Simulation summary

| crystal | symmetry | case | method | remark | result |
|---|---|---|---|---|---|
| magnesium zirconium antimonide (MgZrSb) | - | (001) film, thickness ≈ 7 Å, indices referred to the ordered cell, Lu substituted for the outermost Mg | DFT (PBEsol) | - | DOS near EF (about ±0.2 eV) 0.980 states/eV per atom |
| B3Si | Imma | Au substituting for Si (site 1 of 2), 1 in 16 | r2SCAN meta-GGA | - | unit-cell edge length a 8.396 Å; b-axis length 12.68 Å; cell parameter along the c axis 6.166 Å; doped-site bond distance d_avg, averaged over the 2 nearest neighbours 2.139 Å; change in average atomic volume 0.706 % |
| MnPdNi2 | P4/mmm | neutral C interstitial, 32-atom cell, from the pure elements | PET-OMat-S (machine-learned potential) | - | formation energy E_f 0.40 eV |
| tetragonal CuAlSe₂ (copper aluminum diselenide) | P4₂/m | (101)-oriented surface, 12.5 Å slab | DFT-LDA | doubtful: it includes the strain energy of another functional's geometry | surface energy per unit area 0.45 J m⁻² |